rev-vdW-DF2 predicts that a sheet of CaH4ZnO4 (-0.5% biaxial strain in its plane) has an average electron effective mass of 0.48 m0.
r2SCAN gives V₂In₄O₇ (space group P-3m1) an average electron effective mass of 0.72 m0.
PBE gives BST50 (BaSrTi₂O₆) (space group Pm) (-1.5% uniaxial strain along [100]) an average electron effective mass of 0.71 m0.
GFN1-xTB (tight binding) predicts that GeSi₉ (space group R3m) has an average electron effective mass of 0.36 m0.
PBEsol gives orthorhombic lanthanum dititanate (space group Cmc2₁) (+2% biaxial strain in the (001) plane) an average electron effective mass of 1.24 m0.
PBE predicts that Ti₃ZrO₈ (space group Cmmm) (-2.4% biaxial strain in the (010) plane) (remark: doubtful) has an average electron effective mass of 0.98 m0.
PBEsol predicts that CrHgSr₂S₄ (space group P4/mmm) (+3% shear strain between [001] and [100]) (remark: doubtful) has an average electron effective mass of 0.53 m0.
r2SCAN+D3(BJ) gives VNb₂TaO₁₀ (space group Pm) (+0.75% uniaxial strain along [100]) (remark: doubtful) an average electron effective mass of 1.45 m0.
revPBE predicts that Zr3Si3N8 (space group R3) has an average electron effective mass of 1.08 m0.
r2SCAN gives In₂GeSiO₇ (space group Cm) (+1.5% uniaxial strain along [100]) an average electron effective mass of 0.32 m0.
PBEsol predicts that Zn₂SSe (space group P3m1) (+1% biaxial strain in the (0001) plane) has an average electron effective mass of 0.13 m0.
LDA predicts that W₂SeTe₃ (space group P-6m2) (P3m1 order with 0% unlike pairs) has an average electron effective mass of 0.40 m0.
PBEsol predicts that LuLaCO (space group R3m) (+3% uniaxial strain along [0001], other dimensions held) (remark: doubtful: the gap is so narrow that the bands may be inverted) has an average electron effective mass of 0.57 m0.
PBE predicts that rhombohedral aluminum carbide (space group R-3m) (+0.8% biaxial strain in the (0001) plane) (remark: doubtful) has an average electron effective mass of 0.35 m0.
r2SCAN gives Ge₂ZrTiO₆ (space group Fm-3m) an average electron effective mass of 0.29 m0.
PBEsol predicts that ZnLiPTe₄ (space group I-4) has an average electron effective mass of 0.67 m0.
PBEsol gives Ta2O5 (space group Cmmm) (+1.6% uniaxial strain along [100]) (remark: doubtful) an average electron effective mass of 0.39 m0.
r2SCAN predicts that Sc2InAl2N5 (space group R3m) has an average electron effective mass of 0.52 m0.
PBE+D3(BJ) gives Ga₄SeS₃ (space group P3m1) (+1.5% biaxial strain in the (0001) plane, other dimensions held) an average electron effective mass of 0.17 m0.
TPSS gives AlGa₂InP₄ (space group Cm) (remark: doubtful) an average electron effective mass of 0.23 m0.
r2SCAN gives AlGa₆P₃As₄ (space group R3m) an average electron effective mass of 0.20 m0.
LDA predicts that PZT 50/50 (Pb₂ZrTiO₆) (space group Pmm2) (-1.5% biaxial strain in the (100) plane) has an average electron effective mass of 0.30 m0.
PBE predicts that InGa₂N₃ (space group P-3m1) (remark: doubtful: the gap is so narrow that the bands may be inverted) has an average electron effective mass of 0.21 m0.
TPSS gives SnSiO4 (space group I41md) an average electron effective mass of 0.29 m0.
LDA predicts that PtBrCl (space group Cc) (+1.5% biaxial strain in the (010) plane) has an average electron effective mass of 0.58 m0.
r2SCAN gives SnGeN2 (space group Ima2) (-2.25% biaxial strain in the (001) plane, other dimensions held) an average electron effective mass of 0.26 m0.
PBE+U predicts that TiZrMn₂O₆ (space group R3) (remark: doubtful) has an average electron effective mass of 2.26 m0.
rSCAN predicts that lanthanum scandate (LaScO₃) (space group P3m1) (at 8 GPa) has an average electron effective mass of 1.01 m0.
BLYP predicts that Ga₂BiLaO₆ (space group R3) has an average electron effective mass of 0.75 m0.
PBE gives AlGa₂As₃ (space group P3m1) an average electron effective mass of 0.04 m0.
GLLB-SC predicts that PdNa₂C₂ (space group P-3m1) (-1.2% biaxial strain in the (0001) plane) has an average electron effective mass of 0.30 m0.
r2SCAN predicts that GeSi₂O₆ (space group C222) has an average electron effective mass of 0.54 m0.